Simulation summary

[r²SCAN] Pd2CuIn4 [R-3m]: DOS within ~0.4 eV of EF = 0.414 states/eV per atom
[PBEsol] TiNbO4 [Cm]: DOS within ~0.4 eV of EF = 0.534 states/eV per atom
[HSE12s] PdCuSn [I4/mmm], neutral Cu_Sn defect, 30-atom host supercell: DOS within ~0.4 eV of EF = 0.311 states/eV per atom
[OFR2] ZrOsFeSn [P-43m]: DOS within ~0.4 eV of EF = 0.319 states/eV per atom